DFT results

GaN (P63mc) with Bi on 2.78% of the N sites (1.2×10²¹ cm⁻³), periodic array of neutral dopants, at the undoped r2SCAN lattice, no spin-orbit coupling; DFT (r2SCAN) (remark: not checked against measurements); calculated mean energy of the lowest impurity band in the gap (above the valence band edge) 0.92 eV; calculated bottom of the lowest impurity band in the gap (above the valence band edge) 0.64 eV; calculated top of the lowest impurity band in the gap (above the valence band edge) 1.55 eV; filling of the lowest impurity band in the gap 100 %; share on Bi of the lowest impurity band in the gap 34 %; share on Bi's neighbors of the lowest impurity band in the gap 20 %
Pmc21 MgZnO<sub>2</sub> doped with 1.3×10^21 cm^-3 Sn on Mg sites (6.25% substitution), ordered alloy phase, periodic dopants in the neutral charge state, undoped r2SCAN lattice vectors, spin-orbit effects omitted; HSE06 on r²SCAN geometries (remark: not checked against measurements); calculated mean energy of the lowest impurity band in the gap (above the valence band edge) 0.11 eV; calculated bottom of the lowest impurity band in the gap (above the valence band edge) 0.05 eV; calculated top of the lowest impurity band in the gap (above the valence band edge) 0.14 eV; filling of the lowest impurity band in the gap 100 %; share on Sn of the lowest impurity band in the gap 0.0 %; share on Sn's neighbors of the lowest impurity band in the gap 22 %